DFT results

At the PBEsol level, Ba₂SnNbO₆ (No. 123) shows an atomic volume of 14.1 Å3/atom.